Calculated properties

| compound | symmetry | case | method | remark | result | measured |
|---|---|---|---|---|---|---|
| Cl on N's site in a stack of orthorhombic Hf0.5Zr0.5O2 between TiN(111) electrodes with 5.6 more O per nm² | - | 0.9 Å inside the electrode from interface 1, at a site bonded to 6 Ti, 6.3×10¹³ per cm² | r²SCAN | one site in one model; the oxide holds a little charge at the Fermi level; only its sign was checked against measurements | shift of the electron barrier (positive if the effective work function rises) 0.08 eV | - |
| a rearranged form of hydroxylated hexagonal La2O3(0001), with OH, after adsorbing 3.3 HCl per nm² | - | 1.20 nm² cell | r²SCAN+rVV10 | a rebuilt layer, which a real surface needn't reach | highest occupied level of the slab's upper half (relative to vacuum) -6.97 eV; lowest unoccupied level of the slab's upper half (relative to vacuum) -2.68 eV | - |
| Al_Hf substitutional defect in the Pt(111)/m-HfO2(010)/Pt(111) heterostructure | - | 7-fold O-coordinated site in m-HfO2, 10.5 Å from the electrode's outermost plane at interface 2, 9.4×10¹³ cm⁻² | r²SCAN | one site in one model | charge state at the electrode's Fermi level -1 e; number of Bader electrons that the electrode gains from the defect -0.38; Bader charge of the Al atom 2.60 e; length of the Al atom's shortest bond, to O 1.85 Å | - |
| zinc-blende AlAs | No. 216 | P_As defect, with 1 × 10²⁰ cm⁻³ of charge-neutral defects | r²SCAN + T-matrix and Boltzmann transport | this method missed its lab check | mean phonon-defect scattering rate (0.5 THz) 0.0055 ns⁻¹; mean phonon-defect scattering rate (1 THz) 0.093 ns⁻¹; mean phonon-defect scattering rate (1.5 THz) 0.52 ns⁻¹; mean phonon-defect scattering rate (2 THz) 2.0 ns⁻¹; mean phonon-defect scattering rate (3 THz) 17 ns⁻¹; mean phonon-defect scattering rate (4 THz) 49 ns⁻¹ | - |
| organosilicate glass (SiCOH) with two methyl groups to three Si (modelled as Si27C18O45H54) | - | one CO molecule, at one cell's lowest site, centred 3.08 Å from the nearest atom of the undisturbed glass, closest contact O to H 2.95 Å | r²SCAN on r²SCAN+rVV10 geometries | not checked against measurements; the glass is a bond-switching model | solution energy (from the free gas, negative if bound) -0.07 eV | - |
| AlH2(N(CH3)2) adsorbed on Al/Sc-terminated Al3Sc(111) | - | - | rev-vdW-DF2 | this method missed its lab check | adsorption energy (negative if bound) -2.04 eV; formation energy (against Al(s), CH4(g), NH3(g) and H2(g)) 0.33 eV | - |
| gaseous Ta(NEt2) | - | name: (diethylamido)tantalum | r²SCAN-D4//ωB97X-D3(BJ) | not checked against measurements; not a one-electron transition, so may not be a spectrum's first strong band | vertical ionization energy 6.33 eV | - |
| OH- and H-passivated Si(100)-2×1 (one of each per dimer, OH lining one side of the row and H the other) | - | C atom (in C2H4O; bonded to H, O and C, and to Si of the surface) of reacted MeCHO (inserted into a surface Si-Si bond), surface concentration Γ = 0.85 nm⁻² | HSE06 ΔSCF on r²SCAN+rVV10 geometries | not checked against measurements; other products may be lower | core-level C 1s binding-energy shift (relative to C bonded to H, O and C in gaseous MeCHO) -3.88 eV | - |
| the aqueous cleavage of the Si-Si bond of SiF3-SiH3 (a cluster model of silicon) by HF | - | 3 further explicit waters, etchant at 1 mol/L, associative path | LC-ωPBE-D3(BJ)/SMD//B3LYP-D4 | this method missed its lab check; the change with temperature is unreliable; a lower path may exist | log10 of the Eyring rate per bond in s⁻¹ (80 °C, 1 mol/L of etchant) -6.3 | - |
| gaseous Al(iBu)2⁺ | - | singlet, cation of: diisobutylaluminium | ωB97X-D3(BJ) | - | zero-point energy 6.636 eV | - |
| Mo native oxide, modeled as a-MoO3 with 4.1 OH/nm² | - | HfCl4 adsorbed on a full inhibitor layer of butylphosphonic acid (bound by BuPO3H2 + OH* → PC4H10O3* + H2O; 3.4 per nm²), less one molecule per cell,, A = 1.46 nm² per cell | transition-state theory on rev-vdW-DF2//r²SCAN+rVV10 | not checked against measurements; one patch of a glass that a learned potential made; the reference layer relaxed to a lower form; with estimated vibrations | Arrhenius activation energy of molecular desorption (250 °C) 1.02 eV; log10 of the rate constant of molecular desorption in s⁻¹ (150 °C) 5.6; log10 of the rate constant of molecular desorption in s⁻¹ (250 °C) 7.9; log10 of the rate constant of molecular desorption in s⁻¹ (350 °C) 9.5 | - |
| methylated a-SiO2 slab modeling SiOCH, bearing 2.8 Si-CH3 groups and 1.4 OH groups per nm² | - | reaction O-H* + CoCp2 → O-Co(C5H5)* + CpH (CoCp2 = bis(cyclopentadienyl)cobalt) at a full inhibitor layer of (dimethylamino)trimethylsilane (bound by SiMe3(NMe2) + H* → SiC3H9* + C2H7N; 0.7 per nm²), A = 1.45 nm² per cell | r²SCAN+rVV10 | one patch of a glass that a learned potential made; the slab may have a lower form | Bader charge of the reacting O atom at the transition state -1.44 e; Bader charge of the reacting H atom at the transition state 0.45 e; Bader charge of the reacting Co atom at the transition state 0.92 e; Bader charge of the reacting C atom at the transition state -0.19 e | - |
| AlN(10-10) surface carrying 13.0 adsorbed chlorine atoms per nm², with no adsorbates beforehand | - | surface area of 0.93 nm² per cell | r²SCAN+rVV10 | a rebuilt layer, which a real surface needn't reach | mean Bader charge before the modification (lifted surface Al bonded to 3 Cl of the added atoms) 2.43 e; mean Bader charge after the modification (lifted surface Al bonded to 3 Cl of the added atoms) 2.47 e; mean length of the intact back bonds to N before the modification (lifted surface Al bonded to 3 Cl of the added atoms) 1.760 Å; mean length of the intact back bonds to N after the modification (lifted surface Al bonded to 3 Cl of the added atoms) 1.797 Å | - |
| amorphous InGaZnO4 of low density (5.24 g/cm³) | - | O vacancy holding one H (charge 0; as H on metal; the missing O was bonded to 2 In and 1 Zn; nearest metals In at 1.8 Å, In at 1.9 Å, Zn at 2.2 Å, Zn at 2.5 Å and In at 3.5 Å) | LAK on r²SCAN geometries | not checked against measurements; a learned potential made the glass; this form is never the stable one in HSE06 | standard deviation of the whole ESR pattern from In, Ga and H hyperfine splittings 285.2 mT; standard deviation of the whole ESR pattern from In, Ga and H hyperfine splittings (without the nucleus that adds most) 56.8 mT; participation ratio of the spin (as a share of a cell of about 170 atoms) 0.053 | - |
| intermetallic NiAl | No. 221 | - | PBEsol on rescaled r²SCAN geometries | - | formation energy -0.7 eV/atom | formation enthalpy -118.5 kJ/mol (β) |
| silicon on hafnium's site in a stack of monoclinic HfO2(010) sandwiched between TiN(001) electrodes with 3.7 more oxygen atoms per nm² | - | 6-fold O-coordinated site in m-HfO2, 3.6 Å from the electrode's outermost plane at interface 1, 9.4×10¹³ cm⁻² | HSE06 | one site in one model; includes a wider rearrangement of the stack; only its sign was checked against measurements | shift of the electron barrier (positive if the effective work function rises) -0.08 eV | - |